Calculated properties

SCAN+rVV10 gives a Nb_Ti center in Hf2ZrTiO8 (P-42m) (substituted fraction x = 1/4) (remark: doubtful: it includes the strain energy of another functional's geometry) an energy of substitution of 2.3 eV. r2SCAN predicts that a Ga_Al center in Rh3CuAl2 (P4/mmm) (substituted fraction x = 1/8) has an energy of substitution of 0.8 eV. r2SCAN predicts that a Sn_V center in alpha-copper(II) orthovanadate (P-1) (substituted fraction x = 1/4) has an energy of substitution of 5.2 eV. r2SCAN+D3(BJ) predicts that Ti substituting for Ta (12-fold site) in Ta3B2 (P4/mbm) (1 in 18) has an energy of substitution of -0.1 eV. r2SCAN gives a Sc_Zr center in Al4Zr2C5 (C2/m) (substituted fraction x = 1/6) an energy of substitution of 0.6 eV. BLYP predicts that an In_Bi center in NiBiTe (P3m1) (substituted fraction x = 1/9) (remark: doubtful: it includes the strain energy of another functional's geometry) has an energy of substitution of -0.1 eV. vdW-DF-C09 predicts that a Sb_Ga center (site 1 of 2) in InGaAlP3 (Pm) (substituted fraction x = 1/4) (remark: doubtful: it includes the strain energy of another functional's geometry) has an energy of substitution of 2.4 eV. PET-OMat-S (machine-learned potential) gives a Ge_In center (site 1 of 6) in Au5Ag4In6 (Cm) (substituted fraction x = 1/18) an energy of substitution of 0.4 eV. PET-MAD-S 1.6 (machine-learned potential) predicts that a Cl_Se center (site 1 of 2) in Cu2HgSnSSe3 (Cm) (substituted fraction x = 1/12) has an energy of substitution of -0.1 eV. MACE-MPA-0 (machine-learned potential) gives a Mn_Co center in Sc2RuCo (P4/mmm) (substituted fraction x = 1/8) an energy of substitution of 0.8 eV. PBEsol gives a Li_Ag center in Ca2Ag (I4/mmm) (substituted fraction x = 1/9) an energy of substitution of 0.6 eV. PBEsol predicts that an Al_W center in 2H-tungsten ditelluride (substituted fraction x = 1/8) (remark: doubtful: it includes the strain energy of another functional's geometry) has an energy of substitution of 1.3 eV. HSE06 gives a Pb_Sn center in Ba3TiSn2O9 (P-3m1) (substituted fraction x = 1/4) (remark: doubtful: it includes the strain energy of another functional's geometry) an energy of substitution of 3.0 eV. PBEsol predicts that Bi substituting for Nb (7-fold site) in Nb5Se4 (I4/m) (1 in 15) has an energy of substitution of 3.6 eV. r2SCAN gives a Hf_Zr center in Zr2ZnGa3 (R-3m) (substituted fraction x = 1/8) an energy of substitution of 0.4 eV. HSE06 predicts that a Ge_Al center (site 2 of 2) in InGaAl2P4 (I-4) (substituted fraction x = 1/10) (remark: doubtful: it includes the strain energy of another functional's geometry) has an energy of substitution of 2.6 eV.